DFT results

r2SCAN predicts that orthorhombic Ag$_{3}$ZnAl$_{4}$ (Immm) has an interband ε$_{2}$ at 3 eV of 15 and an interband ε$_{2}$ at 5 eV of 2.6.
r2SCAN predicts that tetragonal Pd$_{2}$AgAu$_{3}$ (P4/mmm) has a mean Bader atomic volume of palladium of 15.2 Å^3, a mean Bader atomic volume of silver of 15.6 Å^3 and a mean Bader atomic volume of gold of 17.8 Å^3.
r2SCAN gives tetragonal LaSc$_{2}$Ru (P4/mmm) an interband ε$_{2}$ at 0.5 eV of 50, an interband ε$_{2}$ at 0.75 eV of 45, an interband ε$_{2}$ at 1 eV of 32, an interband ε$_{2}$ at 1.25 eV of 29, an interband ε$_{2}$ at 1.5 eV of 32 and an interband ε$_{2}$ at 2 eV of 20.
r2SCAN gives orthorhombic CoZn (Pmma) a mean atomic volume of 12.0 A^3/atom.
r2SCAN gives rhombohedral Y$_{4}$Cu$_{2}$ZnAl (R$\bar{3}$m) a mean atomic volume of 22.2 A^3/atom.
r2SCAN predicts that tetragonal Sc$_{3}$MgRh$_{2}$ (P4/mmm) has a mean Bader atomic volume of scandium of 12.1 Å^3, a mean Bader atomic volume of magnesium of 21.7 Å^3 and a mean Bader atomic volume of rhodium of 27.3 Å^3.
r2SCAN predicts that CrNi2Pt3 (Cmmm) has an orbital-resolved DOS at E$_{F}$ for Cr 3d (eV⁻¹ per Cr atom) of 0.72, an orbital-resolved DOS at E$_{F}$ for Ni 3d (eV⁻¹ per Ni atom) of 1.44 and an orbital-resolved DOS at E$_{F}$ for Pt 5d (eV⁻¹ per Pt atom) of 0.56.
r2SCAN predicts that tetragonal TaNbSn (I4mm) (remark: metallic, and in good metals electrons carry most of the heat) has a Wiedemann–Franz electronic thermal conductivity at 300 K of 36 W/mK, a Pugh's ductility index (B/G) of 1.92, a P-wave velocity V$_{P}$ of 5.03 km s⁻¹, a transverse wave speed c$_{T}$ of 2.79 km s⁻¹, an average sound velocity of 3.10 km s⁻¹, a Debye temperature θ$_{D}$ of 346 K and an amorphous limit of the lattice thermal conductivity of 0.83 W/mK.
r²SCAN + spin-orbit coupling gives tetragonal Ba$_{2}$Sb$_{4}$SiS$_{10}$ (P4$_{2}$/mbc) a valence-band spin splitting Δ$_{v}$ of 0.00 meV, a spin-splitting coefficient α$_{VB}$ of 0.00 eV Å, a CB spin splitting of 0.00 meV and a spin-splitting strength α in the conduction band of 0.00 eV Å.
r2SCAN predicts that tetragonal Zr$_{2}$OsPtBi$_{2}$ (I$\bar{4}$2d) has a principal component of the electric field gradient at the zirconium site of -2.80 ×10²¹ V/m², an electric field gradient asymmetry η at the zirconium nucleus of 0.97, an abs(C$_{Q}$) for Zr of 11.9 MHz, a maximum zirconium nuclear quadrupole resonance (NQR) frequency of 3.17 MHz, a principal component of the electric field gradient at the bismuth site of -15.7 ×10²¹ V/m² and an electric field gradient asymmetry η at the bismuth nucleus of 0.83.
r2SCAN predicts that tetragonal La$_{2}$MgPt$_{3}$P$_{4}$ (P$\bar{4}$m2) has a mean imaginary part of the interband dielectric function from 800 to 2500 nm of 26.
r2SCAN predicts that orthorhombic Cs$_{2}$SO$_{4}$ has a band gap pressure coefficient of 232 meV/GPa, a calculated hydrostatic deformation potential of the gap (dE_g/dlnV) of -6.24 eV, a calculated direct band gap deformation potential ∂E$_{g}$,dir/∂ln V of -6.43 eV and a bulk modulus B of 26.9 GPa. In experiments on it, the bulk modulus is 28.4 GPa.